Formula  Space group  Case  Functional  Remark  Result
W2Al5  P4/mbm  (100) surface, 4.6 Å film  MS0  -  density of states within about 0.2 eV of the Fermi level 0.690 states/eV per atom
Sn3AsTe2  I4/mmm  (110) surface, 12.1 Å film  r²SCAN  doubtful  density of states within about 0.2 eV of the Fermi level 0.414 states/eV per atom
Nb2Pd  I4/mcm  -  AM05  -  density of states within about 0.2 eV of the Fermi level 1.131 states/eV per atom
BiSb3Te6  Imm2  (100) surface, 8.7 Å film  PBEsol  doubtful  density of states within about 0.2 eV of the Fermi level 0.369 states/eV per atom
ordered Mg0.5Zn0.5Hf0.5Zr0.5(1 1 0) surface  P4mm  film 10.9 angstroms in thickness  HSE06  -  density of states within about 0.2 eV of the Fermi level 0.657 states/eV per atom
ordered Sr1.5Ca0.5Zn(1 1 0) surface  P4/mmm  film 8.2 angstroms in thickness  HSE06  doubtful  density of states within about 0.2 eV of the Fermi level 0.796 states/eV per atom
InCuAgMg(1 1 0) surface  F-43m  film 6.9 angstroms in thickness  TM  doubtful  density of states within about 0.2 eV of the Fermi level 0.346 states/eV per atom
Al2Zn2Au5(0 0 1) surface  C2/m  film 5.2 angstroms in thickness  PBEsol  -  density of states within about 0.2 eV of the Fermi level 0.284 states/eV per atom
LaFeGe3  I4mm  (100) surface, 4.3 Å film  AM05  -  density of states within about 0.2 eV of the Fermi level 0.799 states/eV per atom; spin polarisation near the Fermi level -53.99 %; largest spin moment on one atom 2.336 μB
W2VTa3(1 1 0) surface  P4/mmm  film 4.5 angstroms in thickness  r²SCAN  -  density of states within about 0.2 eV of the Fermi level 1.213 states/eV per atom
TaFe2Pt  I-4m2  (100) surface, 3.7 Å film  HSEsol  -  density of states within about 0.2 eV of the Fermi level 0.513 states/eV per atom; spin polarisation near the Fermi level -36.80 %; largest spin moment on one atom 3.242 μB
Cu2YSi2(1 0 0) surface  I4/mmm  film 3.9 angstroms in thickness  HSE06  -  density of states within about 0.2 eV of the Fermi level 0.222 states/eV per atom
Ir3Co4  I4/mmm  (101) surface, 7.9 Å film  r²SCAN  -  density of states within about 0.2 eV of the Fermi level 0.967 states/eV per atom; spin polarisation near the Fermi level -36.29 %; largest spin moment on one atom 2.207 μB
ZnScY2(1 1 0) surface  P4mm  film 7.3 angstroms in thickness  r2SCAN+SOC  -  density of states within about 0.2 eV of the Fermi level 1.633 states/eV per atom
Pd2Cu2InSn  I4mm  (100) surface, 7.5 Å film  PBEsol  -  density of states within about 0.2 eV of the Fermi level 0.443 states/eV per atom
AlCu3  P6_3/mmc  -  HSE06  -  density of states within about 0.2 eV of the Fermi level 0.248 states/eV per atom
Fe2CoNi3  P-3m1  (11-20) surface, 4.9 Å film  r²SCAN  -  density of states within about 0.2 eV of the Fermi level 0.940 states/eV per atom; spin polarisation near the Fermi level -68.67 %; largest spin moment on one atom 3.276 μB
Ga2IrSc(0 0 1) surface  P2_1/m  film 14.4 angstroms in thickness  BEEF-vdW  -  density of states within about 0.2 eV of the Fermi level 0.604 states/eV per atom
Sn2Ir2Zn(10-10) surface  P-3m1  film 11.3 angstroms in thickness  r2SCAN+rVV10  -  density of states within about 0.2 eV of the Fermi level 0.427 states/eV per atom
Ir2Al8Ge  C2/m  (010) surface, 21.4 Å film  SCAN+rVV10  -  density of states within about 0.2 eV of the Fermi level 0.290 states/eV per atom
ordered Si0.5Sn0.5(0 0 1) surface  I2_13  H-passivated thin film, t = 14.3 Å  HSEsol  -  density of states within about 0.2 eV of the Fermi level 0.133 states/eV per atom
InPt2Ba(11-20) surface  P6_3/mmc  film 11.6 angstroms in thickness  r2SCAN+SOC  doubtful  density of states within about 0.2 eV of the Fermi level 0.519 states/eV per atom
PdMoHf4(1 1 0) surface  P4/mmm  film 9.4 angstroms in thickness  r2SCAN+D3(BJ)  -  density of states within about 0.2 eV of the Fermi level 1.093 states/eV per atom
AgMg2Sr  Cmcm  -  HSE06  -  density of states within about 0.2 eV of the Fermi level 0.453 states/eV per atom